First-principles data

- Si3Ge (P-4m2) with Al on 12.5% of the Ge sites (1.5×10²¹ cm⁻³), ordered alloy, periodic array of neutral dopants, at the undoped r2SCAN lattice: r²SCAN (remark: not checked against measurements) mean linear lattice strain if the cell were freed 0.158 %, lattice strain along c if the cell were freed 0.251 %, lattice strain perpendicular to c if the cell were freed 0.112 %, linear lattice strain per dopant density 1.05 Å³, computed change in the band gap from the dopants' lattice strain alone 0.004 eV
- Si (Fd-3m) doped with 0.781 at.% substitutional As (3.9×10²⁰ cm⁻³), periodic array of neutral dopants, at the undoped r2SCAN lattice: r²SCAN mean linear lattice strain if the cell were freed -0.001 %, linear lattice strain per dopant density -0.03 Å³
- GaN (P63mc) with Se on 1.39% of the N sites (6.1×10²⁰ cm⁻³), periodic array of neutral dopants, at the undoped r2SCAN lattice: r²SCAN (remark: not checked against measurements) mean linear lattice strain if the cell were freed 0.433 %, lattice strain along c if the cell were freed 0.513 %, lattice strain perpendicular to c if the cell were freed 0.393 %, linear lattice strain per dopant density 7.10 Å³, computed change in the band gap from the dopants' lattice strain alone -0.091 eV
- 2H-MoS2 (P63/mmc) with 12.5% of the Mo atoms replaced by Ta (2.3×10²¹ cm⁻³), bulk layered crystal, periodic array of neutral dopants, at the undoped r2SCAN+rVV10 lattice: r²SCAN+rVV10 (remark: not checked against measurements) mean linear lattice strain if the cell were freed 0.097 %, lattice strain along c if the cell were freed -1.401 %, lattice strain perpendicular to c if the cell were freed 0.847 %, linear lattice strain per dopant density 0.42 Å³, computed change in the band gap from the dopants' lattice strain alone -0.090 eV
- InP (F-43m) with C on 3.12% of the P sites (6.1×10²⁰ cm⁻³), periodic array of neutral dopants, at the undoped r2SCAN+rVV10 lattice: r²SCAN (remark: not checked against measurements) mean linear lattice strain if the cell were freed -0.441 %, linear lattice strain per dopant density -7.19 Å³, computed change in the band gap from the dopants' lattice strain alone 0.077 eV
- InGaZnO4:Nb (R3m, 25% substitution on the In site, [Nb] = 3.1×10²¹ cm⁻³), crystal with Ga and Zn in separate layers, periodic array of neutral dopants, at the undoped r2SCAN lattice, site symmetry 3m: r²SCAN (remark: not checked against measurements; another form is close in energy, and other methods may prefer it) mean linear lattice strain if the cell were freed 0.150 %, lattice strain along c if the cell were freed -0.132 %, lattice strain perpendicular to c if the cell were freed 0.291 %, linear lattice strain per dopant density 0.49 Å³, computed change in the band gap from the dopants' lattice strain alone -0.010 eV
- Ge (Fd-3m) doped with 1.85 at.% substitutional B (8.1×10²⁰ cm⁻³), periodic array of neutral dopants, at the undoped r2SCAN lattice: r²SCAN mean linear lattice strain if the cell were freed -0.576 %, linear lattice strain per dopant density -7.12 Å³
- 3C-SiC (F-43m) containing 3.0×10²¹ cm⁻³ of substitutional Ge_Si (6.25% of the Si sublattice), periodic array of neutral dopants, at the undoped r2SCAN lattice: r²SCAN (remark: not checked against measurements) mean linear lattice strain if the cell were freed 0.311 %, linear lattice strain per dopant density 1.03 Å³, computed change in the band gap from the dopants' lattice strain alone 0.006 eV
- β-Ga2O3 (C2/m) with In on 1.67% of the Ga sites (6.3×10²⁰ cm⁻³), periodic array of neutral dopants, site beside 6 O, at the undoped r2SCAN lattice: r²SCAN (remark: not checked against measurements) mean linear lattice strain if the cell were freed 0.179 %, lattice strain along a if the cell were freed 0.210 %, lattice strain along b if the cell were freed 0.214 %, lattice strain normal to a and b if the cell were freed 0.114 %, linear lattice strain per dopant density 2.83 Å³, computed change in the band gap from the dopants' lattice strain alone -0.042 eV
- heavily aluminum-doped SiGe (F-43m, 1.5×10²¹ dopant atoms/cm³ on 6.25% of the germanium sites), ordered alloy, periodic array of neutral dopants, at the undoped r2SCAN lattice: r²SCAN (remark: not checked against measurements) mean linear lattice strain if the cell were freed 0.165 %, linear lattice strain per dopant density 1.13 Å³, computed change in the band gap from the dopants' lattice strain alone 0.008 eV
- InGaZnO4:Sn (R3m, 11.1% substitution on the In site, [Sn] = 1.4×10²¹ cm⁻³), crystal with Ga and Zn in separate layers, periodic array of neutral dopants, at the undoped r2SCAN lattice: r²SCAN (remark: not checked against measurements) mean linear lattice strain if the cell were freed 0.151 %, lattice strain along c if the cell were freed 0.303 %, lattice strain perpendicular to c if the cell were freed 0.075 %, linear lattice strain per dopant density 1.11 Å³, computed change in the band gap from the dopants' lattice strain alone -0.021 eV
- Si (Fd-3m) with As on 0.463% of the Si sites (2.3×10²⁰ cm⁻³), periodic array of neutral dopants, at the undoped r2SCAN lattice: r²SCAN mean linear lattice strain if the cell were freed -0.002 %, linear lattice strain per dopant density -0.09 Å³
- bulk GaAs (F-43m) in which 3.12% of the gallium sites are occupied by cadmium (impurity density 6.9×10²⁰ cm⁻³), periodic array of neutral dopants, at the undoped r2SCAN lattice: r²SCAN mean linear lattice strain if the cell were freed 0.212 %, linear lattice strain per dopant density 3.09 Å³
- 1.5×10²¹ cm⁻³ C-doped Si3Ge (P-4m2 host, Ge-site dopant fraction 12.5%), ordered alloy, periodic array of neutral dopants, at the undoped r2SCAN lattice: r²SCAN (remark: not checked against measurements) mean linear lattice strain if the cell were freed -1.355 %, lattice strain along c if the cell were freed -1.412 %, lattice strain perpendicular to c if the cell were freed -1.327 %, linear lattice strain per dopant density -8.99 Å³, computed change in the band gap from the dopants' lattice strain alone -0.086 eV
- 2H-MoSe2 (P63/mmc) with 12.5% of the Mo atoms replaced by Re (2.0×10²¹ cm⁻³), bulk layered crystal, periodic array of neutral dopants, at the undoped r2SCAN+rVV10 lattice: r²SCAN+rVV10 (remark: not checked against measurements; rough, as the carriers share unlike valleys) mean linear lattice strain if the cell were freed -0.159 %, lattice strain along c if the cell were freed -0.438 %, lattice strain perpendicular to c if the cell were freed -0.019 %, linear lattice strain per dopant density -0.79 Å³, computed change in the band gap from the dopants' lattice strain alone -0.022 eV
- hexagonal SiC (4H, P6₃mc) with 1.3×10²¹ In atoms/cm³ occupying 2.78% of the C positions, periodic array of neutral dopants, site beside 4 Si (hexagonal), at the undoped r2SCAN lattice, site symmetry 3m: r²SCAN (remark: not checked against measurements; another form is close in energy, and other methods may prefer it) mean linear lattice strain if the cell were freed 1.024 %, lattice strain along c if the cell were freed 1.281 %, lattice strain perpendicular to c if the cell were freed 0.895 %, linear lattice strain per dopant density 7.62 Å³, computed change in the band gap from the dopants' lattice strain alone -0.018 eV